At the r²SCAN+rVV10 with HSE06 band edges level, a F substitutional on Se in tetragonal AgCu<sub>2</sub>NbSe<sub>4</sub> [P-42m, No. 111] (optimal growth conditions for forming the defect) shows a formation energy with Fermi level at valence band top (charge +1) of 1.49 eV, a formation energy with Fermi level at valence band top (charge 0) of 2.77 eV and a formation energy with Fermi level at valence band top (charge -1) of 4.67 eV.
According to r²SCAN, a (101) slab of orthorhombic MgB<sub>4</sub> [Pnma, No. 62] (terminated by 2 B over B) has a tensile surface stress averaged over directions of 1.5 N/m.
At the HSE06 level, a (110) slab of chalcopyrite CuGaSe<sub>2</sub> (terminated by CuGaSe<sub>2</sub> over CuGaSe<sub>2</sub>, from the bulk band edges) shows an electron affinity of 4.28 eV. Measurements on CuGaSe2 (I-42d) find an electron affinity of 4 eV.
According to r²SCAN with HSE06 band edges, F on O's site in BaSr2O3 [Immm] (site 2d at 0.5 0 0.5, in the growth that favours it most) has a formation energy with Fermi level in mid gap of -0.95 eV.
According to HSE06, a (10-11) slab of CaAl2Si2-type BaCd<sub>2</sub>As<sub>2</sub> [P-3m1, No. 164] (terminated by Cd over As, from the bulk band edges) has an electron affinity of 2.91 eV.
According to r²SCAN, a (101) slab of antiferrodistortive SrTiO<sub>3</sub> (terminated by a half layer of SrO<sub>3</sub> over Ti, SrO<sub>3</sub> and Ti) has a surface energy of 1.40 J/m².
According to HSE06, the H interstitial in triclinic Ge<sub>8</sub>Se<sub>7</sub>S [P-1, No. 2] has a transition level above valence band (+1/-1) of 0.84 eV and a transition level below conduction band (+1/-1) of 0.59 eV.
According to r²SCAN, the (110) surface of CoSn3 [Cmce] (ending in Sn over Sn and Co) has a moment within spheres of topmost atoms (Co) of 1.31 μB.
According to r²SCAN with HSE06 band edges, the H interstitial in orthorhombic TiSn<sub>3</sub>O<sub>8</sub> [Immm, No. 71] (optimal growth conditions for forming the defect) (remark: further charges may be stable) has a formation energy with Fermi level in mid gap of -0.11 eV.
According to r²SCAN, a dilute solid solution of magnesium in tetragonal SrNi<sub>2</sub>P<sub>2</sub> [I4/mmm, No. 139] (remark: it replaces Ni; with a chemical potential of -0.71 eV for the replaced atom) has a heat of solution from its element of -0.20 eV.
At the r²SCAN+rVV10 level, AsP3 [Pm] shows a calculated band gap of 0.00 eV.
According to r²SCAN with HSE06 band edges, a F substitutional on O in orthorhombic BaTe<sub>2</sub>O<sub>6</sub> [Cmcm, No. 63] (Wyckoff position 4c at (0, 0.73, 0.25), growth conditions giving the defect its lowest formation energy) (remark: further charges may be stable) has a formation energy with Fermi level in mid gap of 0.13 eV.